Calculated properties

We ran HSE06 on r2SCAN geometries on an In atom (bonded to 5 O; 2.53 Å from the defect) at interstitial H (charge +1; as a hydroxyl; nearest metals In at 2.5 Å, In at 2.5 Å, Zn at 2.6 Å, In at 2.7 Å and In at 2.7 Å) in underdense amorphous InGaZnO4 of density 4.75 g/cm³ (remark: such values missed their lab check, which had only other elements; a learned potential made the glass) and found that its ¹¹⁵In NMR quadrupolar coupling parameter C_Q is -186 MHz.